We ran r2SCAN+rVV10 on the band of the rock of CH3 bonded to C (mixed with the twist of CH2 bonded to C and Mo; the higher in wavenumber of 2 such; one mode per cell) at the reacting site after the step O-MoCl4* + BEt3 → O-MoEtCl3* + BEt2Cl (earlier: MoCl5 binds at O-H and loses Cl as HCl) on α-cristobalite SiO2(101) with 4.9 single silanols per nm² (1.6 nm² cell) (remark: such values missed their lab check in r2SCAN+rVV10; the product may have lower forms) and found that its harmonic frequency is 1221 1/cm and its harmonic frequency with H replaced by D is 966 1/cm.